Calculated properties

HSE06 hybrid DFT gives a neutral V vacancy in TiV2Si6 [C222] (36-atom cell, from the pure elements) (remark: doubtful: it includes the strain energy of another functional's geometry) an E_f of 4.08 eV.

r2SCAN+rVV10 predicts that the neutral boron self-interstitial (B_i) in V5B2Ge [I4/mcm] (32-atom host supercell) has a mean density of states in a window of roughly ±0.4 eV centred on EF of 0.394 states/eV per atom.

r2SCAN meta-GGA gives a SrYAu2Zn2(11-20) slab [P-3m1] (6.8 Å thin film) a mean nearest-neighbour distance of 2.756 Å, a slab thickness between the outermost nuclei of 4.747 Å and a min. internuclear distance of 2.565 Å.

r2SCAN meta-GGA predicts that N substituting for B (site 2 of 2) in beta-MoB2 [R-3m] (1 in 16) has a unit-cell parameter a of 2.973 Å, a lattice constant c of 21.41 Å, an average bond length at the dopant site (3 nearest neighbors) of 1.672 Å and a ΔV/V (per-atom volumes) of -0.141 %.

OFR2 predicts that ZrTi6Sn4 [R-3m] has a theoretical VBM–CBM gap of 0.00 eV.

optB88-vdW predicts that a ScVSb(001) slab [Pnma] (12.6 Å thin film) has a work function Φ of 3.56 eV.

PET-MAD-S 1.6 (machine-learned potential) predicts that Al6PAs3Sb2 [Pm] has a B0 of 62 GPa.

HSE06 hybrid DFT predicts that a manganese-on-niobium substitution (Mn_Nb) (site 1 of 2) in Nb3Ni5Sb5 [P1] (sublattice concentration 1/6) (remark: doubtful: the moment doesn't fit the electron count, so bands are partly filled on this k-mesh) has a theoretical energy separation between the highest filled and lowest empty states of 0.000 eV, a total magnetic moment per cell of 3 μ_B and a max. atomic spin moment ms of 4.169 μ_B.

PBEsol+DMFT gives rhombohedral perovskite LaCuO3 a largest local d moment surviving at long times in the paramagnet of 0.112 μ_B and a max. instantaneous d moment of 0.941 μ_B.

AM05 gives Al3PAs2 [Pm] a theoretical largest spacing between adjacent energy levels near the Fermi level of 1.361 eV and a theoretical energy separation between the highest filled and lowest empty states of 1.361 eV.

vdW-DF3-opt1 gives a CoAl2Si2(010) slab [C2/m] (3.7 Å thin film) a mean density of states in a window of roughly ±0.2 eV centred on EF of 0.611 states/eV per atom.

PBEsol+DMFT gives SrCu2B2O6 [I4/mcm] (remark: not the ground state) a largest local d moment surviving at long times in the paramagnet of 0.836 μ_B and a max. instantaneous d moment of 0.931 μ_B.

HSE06 hybrid DFT predicts that Si5C3 [I-42m] has a theoretical VBM–CBM gap of 0.92 eV.

r2SCAN meta-GGA predicts that an Y3Ru2Ni(110) slab [P4/mmm] (9.5 Å thin film) has a surface energy per unit area of 1.65 J m⁻².

SOGGA11 gives CaCuF5 [C2/c] (remark: not the ground state; doubtful: the moment doesn't fit the electron count, so bands are partly filled on this k-mesh) a max. atomic spin moment ms of 0.660 μ_B.

r2SCAN meta-GGA predicts that a lead-on-silicon substitution (Pb_Si) in Sc3SiC [Pm-3m] (sublattice concentration 1/8) has a mean density of states in a window of roughly ±0.4 eV centred on EF of 0.416 states/eV per atom.

PET-OMat-S (machine-learned potential) gives the (110) surface of LiZrRhPb [F-43m] (13.7 Å film) a surface energy per unit area of 1.23 J m⁻².

AM05 gives a Zr2Ti4MoN7(001) slab [C2/m] (13.5 Å thin film) a mean density of states in a window of roughly ±0.2 eV centred on EF of 0.510 states/eV per atom.

r2SCAN meta-GGA predicts that Au4Ag2CdSn2 [Cm] has a mean density of states in a window of roughly ±0.4 eV centred on EF of 0.304 states/eV per atom.

PET-OMat-S (machine-learned potential) predicts that neutral antisite gallium on the arsenic sublattice (Ga_As) (site 2 of 3) in InGa2As3 [P-4m2] (pure-element reservoirs, 24-atom supercell) has an E_f of 1.58 eV.

r2SCAN+SOC gives a ScPtIn2(001) slab [Cmcm] (7.6 Å thin film) a theoretical VBM–CBM gap of 0.00 eV.

HSE06 hybrid DFT gives a Ca4YIn5(110) slab [P4/mmm] (8.0 Å thin film) (remark: doubtful: the cells may differ in a second way, such as a distortion that only some of them made, so their differences needn't come from the stated change) a work function Φ of 3.61 eV.

r2SCAN meta-GGA gives Hf3ZrC2N2 [R3m] a mean density of states in a window of roughly ±0.2 eV centred on EF of 0.221 states/eV per atom.

HSE12 predicts that the (010) surface of YIr2B2 [Fddd] (9.2 Å film) has a mean density of states in a window of roughly ±0.2 eV centred on EF of 0.219 states/eV per atom.